crystal & case & method & remark & total in-plane IR intensity per cell (both components added) [km/mol] \\
\hline
Q³ α-cristobalite SiO₂(101) surface (4.9 SiOH nm⁻²) & band of the O-H stretch of weakly hydrogen-bonded OH bonded to Si (the lower in wavenumber of 2 such; one mode per cell) at the reacting site before the step O-SiMe3* + AlMe2(OiPr) → O-AlMe(OiPr)* + SiMe4 (earlier: SiMe3(NMe2) binds at O-H and loses NMe2 as HNMe2), 1.6 nm² cell & GGA-PBEsol & not checked against measurements; rough, from few k-points & 500 \\